{"formula": "Hf0.5Zr0.5O2/SiO2 on a (001)-oriented silicon substrate", "case": "Si atom (bonded to 3 O at 1.69 to 1.78 Å and 1 Zr at 3.26 Å; 1.3 Å from the defect's centre; 0.7 Å into the amorphous SiO2 from the SiO2/Hf0.5Zr0.5O2 interface nearest the channel's lower face) at an O vacancy (charge 0; 0.1 Å into the amorphous Hf0.5Zr0.5O2 from the SiO2/Hf0.5Zr0.5O2 interface nearest the channel's lower face) in a stack", "xc": "hybrid DFT (HSE06)", "remark": "one small model of the interface", "intrinsic-atomic-orbital (IAO) charge of Si (ground state) [e]": 0.96}
{"formula": "nitrided SiO2 on Si(001)", "case": "Si atom (bonded to 3 O at 1.61 to 1.62 Å and 1 Cl at 2.00 Å; bonded to the added Cl; 5.6 Å into the amorphous SiO2 from the other interface) at a Si dangling bond (backed by three O) with added Cl (charge 0; 5.7 Å into the amorphous SiO2 from the interface) in a stack", "xc": "hybrid DFT (HSE06)", "remark": "one small model of the interface", "intrinsic-atomic-orbital (IAO) charge of Si (ground state) [e]": 1.67}
{"formula": "Al2O3 on (001) silicon", "case": "Si atom (bonded to 1 O at 1.63 Å and 3 Si at 2.35 to 2.43 Å; 3.5 Å from the defect's centre; 0.7 Å into the Si from the interface) at an O vacancy with added 2 H (charge +2; 1.0 Å into the amorphous Al2O3 from the interface) in a stack", "xc": "hybrid DFT (HSE06)", "remark": "one small model of the interface; includes a wider rearrangement of the stack; the passivant doesn't stay bonded at the defect", "intrinsic-atomic-orbital (IAO) charge of Si (ground state) [e]": 0.58}
{"formula": "nitrided SiO2 on the polar faces of 4H-SiC", "case": "Si atom (bonded to 2 O at 1.62 to 1.63 Å and 2 N at 1.67 to 1.92 Å; 2.5 Å from the defect's centre; 1.7 Å into the amorphous SiO2 from the interface at the Si face (0001) of 4H-SiC) at an O vacancy (charge +2; 3.9 Å into the amorphous SiO2 from the interface at the Si face (0001) of 4H-SiC) in a stack", "xc": "hybrid DFT (HSE06)", "remark": "one small model of the interface", "intrinsic-atomic-orbital (IAO) charge of Si (ground state) [e]": 1.64}
{"formula": "heteroepitaxial Si0.5Ge0.5 on Si(001) constrained to the substrate's in-plane lattice constant", "case": "Si atom (bonded to 1 H at 1.65 Å, 3 Si at 2.32 to 2.34 Å and 1 Ge at 2.58 Å; bonded to the added H; 6.6 Å into the Si0.5Ge0.5 from the interface) at interstitial H (charge -1; 7.5 Å into the Si0.5Ge0.5 from the interface) in a stack", "xc": "hybrid DFT (HSE06)", "remark": "one small model of the interface", "intrinsic-atomic-orbital (IAO) charge of Si (ground state) [e]": 0.09}
{"formula": "amorphous InGaZnO4 with an amorphous SiO2 overlayer (model #2)", "case": "Si atom (bonded to 3 O at 1.61 to 1.62 Å and 1 N at 1.71 Å; bonded to the added N; 3.3 Å into the amorphous SiO2 from the interface) at an O vacancy with added N (charge 0; spin moment 1 μB; 1.8 Å into the amorphous SiO2 from the interface) in a stack", "xc": "hybrid DFT (HSE06)", "remark": "one small model of the interface", "intrinsic-atomic-orbital (IAO) charge of Si (ground state) [e]": 1.73}
{"formula": "amorphous SiO2 with an amorphous Al2O3 overlayer", "case": "Si atom (bonded to 4 O at 1.59 to 1.67 Å; 4.8 Å from the defect's centre; 1.3 Å into the amorphous SiO2 from the interface) at interstitial H (charge +1; 2.3 Å into the amorphous SiO2 from the interface) in a stack", "xc": "hybrid DFT (HSE06)", "remark": "one small model of the interface; includes a wider rearrangement of the stack", "intrinsic-atomic-orbital (IAO) charge of Si (ground state) [e]": 1.82}
{"formula": "SiO2 on Si3N4", "case": "Si atom (bonded to 4 N at 1.64 to 1.84 Å; 1.6 Å from the defect's centre; 3.9 Å into the amorphous Si3N4 from the interface) at an N dangling bond (backed by two Si) (charge -1; 4.4 Å into the amorphous Si3N4 from the interface) in a stack", "xc": "hybrid DFT (HSE06)", "remark": "one small model of the interface", "intrinsic-atomic-orbital (IAO) charge of Si (ground state) [e]": 1.46}